With PET-OMat-S (machine-learned potential), we obtain for filled β-cristobalite-type CsTaN2 [Fd-3m] (remark: without LO-TO splitting) a highest-frequency Γ mode without LO–TO splitting of 1097 cm-1.